r2SCAN+rVV10 predicts that the (010) surface plane of SrMgSn (Pnma) (film thickness 4.9 Å) has a work function of 2.90 eV.
PET-OMat-S (machine-learned potential) gives the point defect Zn_Pd in Ti6PdAu (Pm-3) (substituted fraction x = 1/4) a substitution energy of 0.90 eV.
DFT (PBEsol) gives the neutral point defect V_Si (site 4 of 10) in ordered Ge0.5Si6.5C (Cm) (32-atom supercell, elemental reference states) (remark: doubtful: a label or description may not fit the structure that was computed) a formation energy of 1.16 eV.
PBEsol+DMFT predicts that SrCu3O4 (Cmmm) has a largest lasting moment of a d shell in the paramagnet of 0.472 μB, a largest instantaneous moment of a d shell of 0.910 μB and a mass enhancement of the quasiparticles of 3.433.
r2SCAN meta-GGA predicts that the neutral point defect V_Si (next to 1 Pd, 6 Ru and 2 Zr) in Zr2Ru3PdSi3 (Amm2) (36-atom supercell, elemental reference states) has a formation energy of 2.35 eV.
r2SCAN meta-GGA predicts that MgCu2In (P6_3/mmc) has a lattice constant a of 4.386 Å and a lattice constant c of 7.905 Å.
SOGGA11 predicts that the neutral point defect V_Se (next to 1 Sn and 2 Ti) in TiSn2PtSe8 (P2/m) (24-atom supercell, elemental reference states) (remark: doubtful: it includes the strain energy of another functional's geometry) has a formation energy of 0.98 eV.
r2SCAN meta-GGA predicts that the point defect Mn_Fe (site 1 of 3) in Fe3Co5Ni2 (Cm) (substituted fraction x = 1/9) has a density of states within about 0.4 eV of the Fermi level of 0.850 states/eV per atom, a spin polarisation near the Fermi level of -68.83 %, a net spin moment of the cell of 54.59 μB and a largest spin moment on one atom of 3.172 μB.